Calculated properties

* Al-Ta compound Al3Ta [I4/mmm], (101) slab, outer planes as cut: Al/Ta/Al/Al at depths of 0.0/0.9/1.8/2.6 Å, axes: 3.8 × 3.8 × 8.6 Å: optB88-vdW//rev-vdW-DF2 (remark: not checked against measurements) work function 4.65 eV [experiment: Al3Ta (phase not stated): work function 3 eV (1500 K, approximate)]